Computed values

Q: What does CCSD(T)//PBE0-D3(BJ) give for the gas-phase reaction GeMe3(vinyl) → GeHMe3 + C2H2 (remark: not checked against measurements)?
A: The ΔH‡_298K for a single step is 363.4 kJ/mol.

Task: estimate the HSE06 on r²SCAN geometries result for an In atom (bonded to 6 O at 2.13 to 2.58 Å) in amorphous In-Ga oxide (In:Ga = 1:1) (defect-free, quenched sample 3) (remark: such values missed their lab check, which had only other elements; a learned potential made the glass).
Answer: ¹¹⁵In NQCC (C_Q) 266 MHz

Task: estimate the HSE06 result for the O-Si pair (O_i–Si_Al) in alpha-Al2O3 in R-3c (most favourable atomic arrangement for each defect charge) (remark: not checked against measurements).
Answer: defect level E(+1/-1) − Ev, hydrostatic strain with ΔV/V₀ = -1.5% 3.898 eV, defect level E(+1/-1) − Ev, hydrostatic strain with ΔV/V₀ = +1.5% 3.905 eV, thermodynamic transition level ε(+1/-1) relative to the valence band maximum under -2% biaxial strain in the (001) plane 3.864 eV, thermodynamic transition level ε(+1/-1) relative to the valence band maximum under +2% biaxial strain in the (001) plane 3.711 eV, defect level E(+1/-1) − Ev in the most stable orientation, uniaxially stressed along [100] to -1% strain 3.914 eV and defect level E(+1/-1) − Ev in the most stable orientation, uniaxially stressed along [100] to +1% strain 3.897 eV

Task: estimate the rev-vdW-DF2//r²SCAN+rVV10 result for the reaction OH(surface) + HCl(g) → Cl(surface) + H2O(g) on α-cristobalite SiO2(101) with 4.9 single silanols per nm², in which 1.2 OH per nm² have been replaced by Cl (in-plane supercell area: 1.63 nm2) (remark: not checked against measurements).
Answer: mean ΔE_rxn from zero up to this coverage 0.17 eV and mean ΔE_rxn from 0.6 nm⁻² up to this coverage 0.18 eV

Task: estimate the ωB97M-V//ωB97X-D3(BJ) result for the CoI⁺ + O dissociation channel of the isolated, rearranged CoOI⁺ ion (remark: not checked against measurements; unsure, as CCSD(T) disagrees).
Answer: E_diss at 0 K 2.93 eV

Task: estimate the r²SCAN+rVV10 result for an inhibitor layer of isopropanol (bound by iPrOH → C3H7O* + ½ H2) on clean TiN(100) (1.78 nm² periodic slab model) (remark: this method missed its lab check on layers' densities and losses; its electronic state is in doubt).
Answer: reaction energy per additional molecule on increasing the coverage from 0 to 0.6 nm⁻² -1.50 eV, reaction energy per additional molecule on increasing the coverage from 0.6 to 1.1 nm⁻² -1.57 eV, reaction energy per additional molecule on increasing the coverage from 1.1 to 1.7 nm⁻² -1.61 eV, reaction energy per additional molecule on increasing the coverage from 1.7 to 2.2 nm⁻² -1.67 eV, reaction energy per additional molecule on increasing the coverage from 2.2 to 2.8 nm⁻² -1.60 eV and reaction energy per additional molecule on increasing the coverage from 2.8 to 3.4 nm⁻² -1.62 eV

Task: estimate the HSE06 result for a substitutional Nb impurity at the Mg site (Nb_Mg) in MgO in Fm-3m (most favourable atomic arrangement for each defect charge) (remark: an unsure charge correction; not checked against measurements).
Answer: ΔV_rel (q = +3, EF = EV) 11.7 Å3 and V_rel (q = +3, EF = CBM) 42.7 Å3

Task: estimate the RPBE//rev-vdW-DF2 result for the reaction SiH3SiH2SiH2* → SiH2SiH2* + SiH3* on Si-terminated PtSi(011) (axes b < a < c).
Answer: reaction barrier measured from the adsorbed reactant 0.72 eV

Q: What does RPBE//rev-vdW-DF2 give for the reaction Al(EtCp)(CH3)2* → Al(EtCp)(CH3)* + CH3* on Al/Ni-terminated NiAl(110) (remark: the reactant is unbound in this method, so this means little; the top lies below the separated reactants or products)?
A: The reaction barrier measured from the adsorbed reactant is -0.23 eV.

Task: estimate the HSE06 result for silicon dangling bond with two Si neighbors and one O neighbor, near the interface between Si(001) and Al2O3 (0.6 Å into the Si from interface 1, the upper (001) face of Si against Al2O3, total charge 0, reaction: Si• + H2 → Si-H + H) (remark: one path at one site in one model; the released atom ends up bonded, not free; may include a change elsewhere in the stack; this method missed its lab check).
Answer: energy of the reaction-path starting point relative to the neutral dangling bond and H2 at infinite separation 0.19 eV, apparent activation energy relative to the separated neutral dangling bond and gas-phase H2 1.08 eV and energy of the separated products relative to the separated reactants 1.10 eV

Q: What does r2SCAN give for an O atom (bonded to 1 In and 2 Ga; 3.13 Å from the defect) at an O vacancy (charge 0; the missing O was bonded to 3 In and 1 Zn; nearest metals In at 1.3 Å, In at 2.1 Å, Zn at 2.2 Å, In at 2.9 Å and Ga at 3.0 Å) in amorphous InGaZnO4 (remark: not checked against measurements; a learned potential made the glass; with the core hole its sign may differ)?
A: The initial-state O 1s core-level binding energy shift relative to the O average in the defect-free film is 0.21 eV and the O 1s binding energy shift in the initial-state approximation, relative to the same atom without the defect is 0.09 eV.

Q: What does PBE0-D3(BJ)/SMD//B3LYP-D4 give for the aqueous cleavage of the Si-O bond of Si(OSiH3)2(CH3)-OSiH3 (a cluster model of a low-k organosilicate) by H3PO4 (3 further explicit waters, etchant at 1 mol/L, associative path) (remark: this method missed its lab check)?
A: The Gibbs energy of activation at 25 °C taken as the largest increase from the reactants or any preceding minimum is 87.6 kJ/mol and the log10(k_Eyring/s⁻¹) per bond at 25 °C with 1 mol/L etchant is -2.6.

Task: estimate the r²SCAN on HSE06 geometries result for B on Si's site next to a vacancy of C in 4H-SiC in P63mc (4H polytype, charge 0, spin 1/2, on the hexagonal site of C and the quasi-cubic site of Si, about Cs symmetry, nucleus: Si with 3 C at 1.88 Å, with the most spin) (remark: the isotropic part lacks core polarization).
Answer: isotropic hyperfine interaction with the ²⁹Si nucleus -437 MHz and A_dip(²⁹Si) (A∥ = A_iso + 2A_dip) -51.4 MHz

Q: What does r2SCAN give for the F-O pair (F on Cu's site and interstitial O) in Cu in Fm-3m (108-site supercell) (remark: not checked against measurements; the interaction reaches far, so further shells and periodic images may matter)?
A: The binding energy (most stable structure identified, positive for attraction and negative for repulsion) is 0.765 eV.

Task: estimate the ωB97X-D3(BJ) result for gaseous Y(SiH3)Cl2.
Answer: net dipole moment 0.87 D

Q: What does HSE06 on r²SCAN geometries give for an O atom (bonded to 1 In, 1 Ga and 1 Zn; to 1 In, 1 Ga and 2 Zn without the defect; 3.69 Å from the defect) at interstitial H (charge -1; as a hydroxyl; nearest metals In at 2.5 Å, In at 2.6 Å, Zn at 2.6 Å, Zn at 2.8 Å and In at 2.9 Å) in amorphous In-Ga-Zn oxide (In:Ga:Zn = 1:1:2) (remark: such values missed their lab check; a learned potential made the glass; metals trap two of the electrons, and in HSE06 such forms are almost never as stable as charge +1)?
A: The NQCC C_Q for ¹⁷O is 4.72 MHz.

Task: estimate the CCSD(T)//PBE0-D3(BJ) result for the gas-phase reaction NbH(OEt)4 → Nb(OEt)3 + EtOH (remark: not checked against measurements; the saddle lies below the separated products).
Answer: ΔH‡_298K for a single step 195.8 kJ/mol

Task: estimate the r²SCAN+rVV10 with HSE06 band edges result for a Ti interstitial (Ti_i) in rhombohedral MoS2 (best-case growth conditions for incorporation, μ_Ti = -1.96 eV with the elemental standard state as zero) (remark: a lower state may be missing; the defect may not keep this charge in a larger cell; not checked against measurements).
Answer: formation energy at the VBM for charge state -1 4.54 eV and formation energy at the VBM for charge state -2 6.23 eV

Task: estimate the PBEsol + Landauer transport result for the F-doped (11-21)[1-100] symmetric tilt grain boundary in hcp Ru (on Ru sites, solute coverage 1.19 atoms/nm²) (remark: the same calculation in r2SCAN missed its lab check on pure metals' clean boundaries).
Answer: solute-induced increase in specific grain boundary resistance 0.124 fΩ m², RA 0.522 fΩ m², mean electron reflectance 44.9 % and area-normalized Landauer conductance 0.8597 ×10¹⁵ S/m²

Task: estimate the r²SCAN + a Boltzmann size-effect model result for C49 ZrSi2 ((010) surface orientation, in-plane transport direction orthogonal to [001], no grain boundaries, purely diffuse surface scattering) (remark: not checked against measurements; its bulk resistivity comes from a calculation that missed its lab check).
Answer: electrical resistivity as a 5 nm thin film at 295 K 24.0 micro-ohm cm, electrical resistivity as a 10 nm thin film at 295 K 19.3 micro-ohm cm and electrical resistivity as a 20 nm thin film at 295 K 16.8 micro-ohm cm

Q: What does PBE0-D3(BJ) give for gaseous SeH(SiMe3)?
A: The permanent electric dipole moment is 1.89 D, the E(HOMO) is -6.64 eV, the calculated H-L gap is 6.22 eV, the E_ZPE is 312.6 kJ/mol, the S°(298 K) is 398 J/(mol K) and the wavenumber of the strongest IR-active mode in the harmonic approximation is 863 cm-1.

Task: estimate the scalar-relativistic Hartree-Fock result for the Al + Au system (two neutral atoms in free space) (lowest-energy spin-unrestricted solution found) (remark: unlike r2SCAN's).
Answer: excess of α over β electrons at an interatomic distance of 0.3 Å 0.00, excess of α over β electrons at an interatomic distance of 1 Å 4 and excess of α over β electrons at an interatomic distance of 1.3 Å 2

Q: What does HSE06 give for TaIrTe4 in Pmn21 (r²SCAN geometry, a < b < c setting) (remark: without dispersion, so weakly bound layers or chains may lie too far apart; its Fermi surface is small, so slight doping could change this greatly; this method found a gap on its coarse mesh, which may be false)?
A: The a-axis ρ₀λ figure of merit in the constant-mean-free-path approximation is 81.9 ×10⁻¹⁶ Ω m², the product of bulk resistivity and electron mean free path for current along b, with constant mean free path is 4480 ×10⁻¹⁶ Ω m², the resistivity–mean free path product for transport along c, constant-λ approximation is 2750 ×10⁻¹⁶ Ω m² and the product of bulk resistivity and electron mean free path ρ0λ (constant λ, conductivity averaged over directions) is 234 ×10⁻¹⁶ Ω m².

Q: What does RPBE at r²SCAN's lattice give for the Si-Al pair (Si_N–Al_Si) in beta-Si3N4 (charge +2, C1 symmetry, local vibrational mode: the 3rd highest of 3, mostly of atoms other than the defect's Al, in a phonon gap) (remark: its lab check passed, but had no case like this; may lie within the host's longitudinal optical band)?
A: The harmonic frequency is 777 cm-1.

Task: estimate the transition-state theory with Eckart tunneling on PBE0-D3(BJ)//ωB97X-D3(BJ) (ωB97X-V for some structures) result for the gas-phase ligand exchange MoOCl4 + AlH3 → MoH(O)Cl3 + AlH2Cl (remark: not checked against measurements; in ωB97M-V at 300 °C it's limited by collisions, so only an upper bound; overstated, as the saddle lies below the reactants).
Answer: log10 rate constant (cm3 molecule-1 s-1, 100 °C, high-P limit) -9.4, log10 rate constant (cm3 molecule-1 s-1, 200 °C, high-P limit) -9.3, log10 rate constant (cm3 molecule-1 s-1, 300 °C, high-P limit) -9.3 and log10 rate constant (cm3 molecule-1 s-1, 400 °C, high-P limit) -9.2

Q: What does HSE06 give for V_O + S near the interface of a-HfO2 on a-In3GaZn2O8 (a-HfO2 side of interface 1, d = 0.1 Å) (remark: one site in one model)?
A: The total spin moment in charge state +1 is 1 Bohr magnetons, the shortest interatomic distance from the S atom to a bonded neighbour, Zn, charge state +1 is 2.295 Å, the IAO partial charge on S (charge state +1) is -0.44 e and the largest atomic Hirshfeld spin population, on O, charge state +1 is 0.42 Bohr magnetons.

Q: What does scalar-relativistic r²SCAN give for an isolated pair of neutral B and Ta atoms (lowest electronic state found, spin-unrestricted)?
A: The ⟨S²⟩ at 1 Å is 2.02, the ⟨S²⟩ at 1.1 Å is 2.05, the ⟨S²⟩ at 1.2 Å is 2.06, the ⟨S²⟩ at 1.3 Å is 2.06, the ⟨S²⟩ at 1.4 Å is 2.05 and the ⟨S²⟩ at 1.5 Å is 2.02.

Q: What does DD-r²SCAN give for a vacancy of Ge in rutile GeO2 in P42/mnm (in its lowest form at each charge) (remark: the same atoms are lower as another defect; a doubtful state; the supercell may bias an open shell's anisotropy; not checked against measurements)?
A: The P_min (q = 0), lowest principal value of the elastic dipole tensor Pij (P > 0 for expansion) is 6.3 eV, the second-largest principal component of the elastic dipole tensor for charge state 0 (positive if the defect expands the lattice) is 7.6 eV and the highest principal component of the elastic dipole tensor, P_max (charge state 0, positive for expansion of the host) is 27.8 eV.

Task: estimate the DD-r²SCAN result for a N interstitial (N_i) in diamond (C) (most favourable atomic arrangement for each defect charge).
Answer: (0/1-) CTL above the VBM 4.27 eV, linear pressure coefficient of ε(0/-1) − E_VBM 1 meV/GPa and ∂(E_CBM − ε(0/-1))/∂P 4 meV/GPa

Q: What does ωB97X-D3(BJ) give for the abstraction TS for WOF4(g) + CH3(g) → WOF3(g) + CH3F(g) (on the doublet potential energy surface)?
A: The imaginary frequency magnitude is 1072 cm-1, the d(W–C) of the additional bond between the reactants is 3.41 Å, the W-C Mayer bond order (extra bond between the reactants) is 0.31, the net charge of the first reactant fragment from Hirshfeld population analysis is -0.24 e and the net unpaired spin population on the atoms from the first reactant is 0.56.

Task: estimate the r2SCAN result for wurtzite AlN with B on 4.17% of the cation sites ((0001) film at +1% biaxial strain, one quasi-random Al46B2N48 cell) (remark: not checked against measurements).
Answer: longitudinal acoustic velocity along c (open circuit) 11.04 km/s

Q: What does rev-vdW-DF2//r²SCAN+rVV10 give for the reaction AlEt3 → C6H14Al* + H* (by C-H scission; AlEt3 = triethylaluminium) at a full inhibitor layer of aniline (bound by aniline → C6H6N* + ½ H2; 2.6 per nm²) on clean Mo(110) surface (1.54 nm² periodic slab model) (remark: not checked against measurements)?
A: The transition-state energy referenced to the reactants at infinite separation is 1.13 eV, the energy barrier with respect to the adsorbed state is 2.04 eV and the ΔETS = ETS(with inhibitor) − ETS(without inhibitor), best site on each surface is 2.98 eV.